r²SCAN+rVV10 predicts that amorphous silicon aluminum lanthanum oxide (Al/(Si+Al+La) = 0.35, La/(Si+Al+La) = 0.15) (remark: a learned potential made the glass) has a density of 3.287 g/cm³, a Young's modulus of 87.1 GPa, a mean coordination of the cations of 4.58, a mean bond length of 1.889 Å and a formation energy of -3.18 eV/atom.
r²SCAN with HSE06's shift predicts that amorphous Si0.571C0.11N0.319:H (9 at.% H, mass density 2.494 g cm⁻³) (remark: a learned potential made the glass; this method failed a lab check: refractive index) has a refractive index at 633 nm of 2.759.
r²SCAN+rVV10 gives amorphous Se-Ge-Te (32 at.% Ge and 10 at.% Te, balance Se) (remark: a learned potential made the glass) a density of 4.337 g/cm³, a Young's modulus of 16.8 GPa, a mean coordination of 2.64, a mean bond length of 2.421 Å and a formation energy of -0.167 eV/atom.
r²SCAN with HSE06's shift predicts that amorphous zirconium hafnium tantalum oxide (Zr0.76Hf0.14Ta0.1O2.05) (remark: a learned potential made the glass) has a calculated Tauc gap of 5.00 eV and a refractive index at 633 nm of 2.178.
r²SCAN+rVV10 gives amorphous Se-Ge-Si (23 at.% Ge and 6 at.% Si, balance Se) (remark: a learned potential made the glass) a density of 3.984 g/cm³, a Young's modulus of 13.1 GPa, a mean coordination of 2.58, a mean bond length of 2.361 Å and a formation energy of -0.211 eV/atom.
r²SCAN+D3 predicts that amorphous As18Si12Ge7S63 (remark: a learned potential made the glass) has a formation energy of -0.325 eV/atom.
r2SCAN meta-GGA gives amorphous ZrAlHfON (25.3 at.% Zr, 10.8 at.% Al, 4 at.% Hf, 29.9 at.% O and 29.9 at.% N) (remark: a learned potential made the glass) a static dielectric constant of 25.0.
r²SCAN with HSE06's shift predicts that amorphous Te-Sb-Ga (25 at.% Sb and 14 at.% Ga, balance Te) (remark: a learned potential made the glass) has a refractive index at 1550 nm of 4.224.
r²SCAN with HSE06's shift predicts that amorphous ZTO (Sn:Zn = 54:46) (remark: a learned potential made the glass) has a refractive index at 633 nm of 2.079.
r²SCAN with HSE06's shift predicts that amorphous Se-Si-As (29 at.% Si and 25 at.% As, balance Se) (remark: a learned potential made the glass; this method failed a lab check: Tauc gap, between like materials) has a calculated Tauc gap of 1.95 eV.
r2SCAN meta-GGA gives amorphous magnesium silicon scandium oxide (Si/(Mg+Si+Sc) = 0.38, Sc/(Mg+Si+Sc) = 0.16) (remark: a learned potential made the glass) a formation energy of -3.062 eV/atom.
r²SCAN with HSE06's shift predicts that amorphous Sb49As9Se42 (remark: a learned potential made the glass; this method failed a lab check: Tauc gap, between like materials) has a calculated Tauc gap of 0.893 eV.